orthorhombic Ca2Ni (space group Pnma), (010) surface plane, 3.9 Å film by HSE → DOS near EF (about ±0.2 eV) 0.564 states/eV per atom
cubic Na2PdH6 (space group Fm-3m), (111) surface plane, 16.7 Å film by r2SCAN-L (remark: doubtful: it includes the strain energy of another functional's geometry) → specific surface energy 0.2 J/m^2
cubic ZrAg2In (space group Fm-3m) by r²SCAN → DOS near EF (about ±0.4 eV) 0.372 states/eV per atom
hexagonal BaMoO3 (space group P63/mmc), neutral Vac(Ba) defect (site 1 of 2), 40-atom cell, from the pure elements by optPBE-vdW (remark: doubtful: it includes the strain energy of another functional's geometry) → E_form 4.8 eV